| compound | case | theory | remark | result |
|---|---|---|---|---|
| amorphous SiO2 with 4.1 OH/nm² | reaction O-SiMe(OMe)2* + H2O → O-SiMe(OH)(OMe)* + MeOH (co-reactant's ligand exchange; following O-H* + SiMe(OMe)3 → O-SiMe(OMe)2* + MeOH; the grafted Si is bonded to one O of the surface), 1.45 nm² cell | transition-state theory on ωB97M-V//r2SCAN+rVV10 | r2SCAN+rVV10 missed its lab check on barriers; one patch of a glass that a learned potential made | log10 of the rate of crossing the barrier in s⁻¹ (from the gas at 1 Torr, per free site, 100 °C) -8.6; log10 of the rate of crossing the barrier in s⁻¹ (from the gas at 1 Torr, per free site, 200 °C) -6.6; log10 of the rate of crossing the barrier in s⁻¹ (from the gas at 1 Torr, per free site, 300 °C) -5.3; log10 of the rate of crossing the barrier in s⁻¹ (from the gas at 1 Torr, per free site, 400 °C) -4.4; log10 of the rate constant of crossing the barrier in s⁻¹ (from the adsorbed state, 100 °C) -3.5; log10 of the rate constant of crossing the barrier in s⁻¹ (from the adsorbed state, 200 °C) -0.4 |
| H-covered Si(001)-2×1, strained by +1.5% in its plane | reaction Ge2H6(g) + H* → GeH3* + GeH4(g) (exchange with a surface group; the molecule's Ge atom gives one of its own H atoms to the leaving group, and takes the surface's) at a surface Si atom, 2.44 nm² cell | transition-state theory on ωB97M-V//r2SCAN+rVV10 with a CCSD(T) cluster correction | not checked against measurements | log10 of the rate of crossing the barrier in s⁻¹ (from the gas at 1 Torr, per free site, 400 °C) -7.1; log10 of the rate of crossing the barrier in s⁻¹ (from the gas at 1 Torr, per free site, 600 °C) -4.6; log10 of the rate of crossing the barrier in s⁻¹ (from the gas at 1 Torr, per free site, 800 °C) -3.0; log10 of the rate of crossing the barrier in s⁻¹ (from the gas at 1 Torr, per free site, 1000 °C) -1.9; log10 of the rate constant of crossing the barrier in s⁻¹ (from the adsorbed state, 400 °C) 0.4; log10 of the rate constant of crossing the barrier in s⁻¹ (from the adsorbed state, 600 °C) 3.5 |